DFT results

O vacancy near the interface of SiO₂ on strain-relaxed Si₀.₅Ge₀.₅(001), 3.1 Å into the amorphous SiO2 from interface 1, at a site bonded to 2 Si / hybrid DFT (HSE06) (remark: one site in one model; shallow levels aren't counted) / stable charge state for EF from EV to EC in Si₀.₅Ge₀.₅: 0.00 e